Simulation summary

Task: estimate the r²SCAN+rVV10 result for dicarbonyl(cyclopentadienyl)cobalt adsorbed on a full inhibitor layer of bis(dimethylamino)dimethylsilane (bound by SiMe2(NMe2)2 + H* → SiC4H12N* + C2H7N; 2.1 per nm²) on a-SiO$_{2}$ with a surface OH coverage of 4.1 per nm² (surface cell area 1.45 nm²) (remark: one patch of a glass that a learned potential made; the slab has a lower form).
Answer: closest approach of the molecule's H to any surface Si atom 3.04 angstrom, height of the precursor's Co relative to the undisturbed layer's topmost non-H atom 1.1 angstrom and net charge of the adsorbed molecule by Bader charge analysis 0.00 e

Q: What does r²SCAN+rVV10 give for bis(cyclopentadienyl)ruthenium adsorbed on H-terminated Si(110) (one H per top-layer Si atom) (surface cell area 1.25 nm²)?
A: The closest approach of the molecule's H to any surface Si atom is 3.20 angstrom.